Simulation summary

We ran LDA on a neutral antimony self-interstitial in AlIn$_4$As$_4$Sb in Cm (30-site supercell, all Δμ = 0 relative to the elemental phases) (remark: doubtful: it includes the strain energy of another functional's geometry) and found that its ΔE$_f$ is 2.79 eV.

We ran WC on a neutral missing tungsten atom in MoWSe$_3$Te in P3m1 (24-site supercell, all Δμ = 0 relative to the elemental phases) (remark: doubtful: it includes the strain energy of another functional's geometry) and found that its ΔE$_f$ is 4.80 eV.

When a neutral missing strontium atom in SnZrSr$_2$O$_6$ in I4/m (30-site supercell, all Δμ = 0 relative to the elemental phases) is calculated with MACE-MPA-0 (machine-learned potential), the ΔE$_f$ is 8.00 eV.

When a neutral missing niobium atom (5-fold site) in a sheet of diniobium pentoxide (28-atom simulation cell, O-rich chemical potentials) is calculated with GGA-PBE (remark: doubtful: it includes the strain energy of another functional's geometry), the ΔE$_f$ is 4.39 eV.

When a neutral missing yttrium atom in yttrium hexaboride in Pm$\bar{3}$m (28-atom simulation cell, Y-rich chemical potentials) is calculated with r²SCAN, the ΔE$_f$ is 3.00 eV.

We ran LAK on a neutral oxygen self-interstitial in rutile-type zirconium(IV) oxide (24-atom simulation cell, Zr-rich chemical potentials) (remark: doubtful: it includes the strain energy of another functional's geometry) and found that its ΔE$_f$ is 6.95 eV.

When a neutral selenium self-interstitial in ordered ZnSe$_{0.5}$Te$_{0.5}$ in P3m1 (in-plane strain: +3% biaxial, plane: (0001), cell size: 36 atoms, μ$_i$ = μ$_i$(pure element)) is calculated with MACE-MPA-0 (machine-learned potential), the ΔE$_f$ is 1.68 eV.

When a neutral missing germanium atom (site 2 of 2) in Si$_3$CGe$_2$ in P3m1 (24-site supercell, all Δμ = 0 relative to the elemental phases) is calculated with GGA-PBEsol, the ΔE$_f$ is 1.60 eV.

When a neutral missing lutetium atom in GaAlLu$_2$B$_8$ in Amm2 (24-site supercell, all Δμ = 0 relative to the elemental phases) is calculated with SevenNet-0 (machine-learned potential), the ΔE$_f$ is 3.59 eV.

When a neutral missing arsenic atom in Mg$_4$Ca$_2$AsN$_3$ in Cm (50-site supercell, all Δμ = 0 relative to the elemental phases) is calculated with MACE-MPA-0 (machine-learned potential), the ΔE$_f$ is 2.09 eV.

We ran optB88-vdW on a neutral Sc-on-In antisite in Sc2InN3 in P-3m1 (36-atom cell, from the pure elements) (remark: doubtful: it includes the strain energy of another functional's geometry) and found that its ΔE$_f$ is -4.55 eV.

We ran GGA-PBE on a neutral missing phosphorus atom in AlGaPSb in R3m (28-site supercell, all Δμ = 0 relative to the elemental phases) and found that its ΔE$_f$ is 2.50 eV.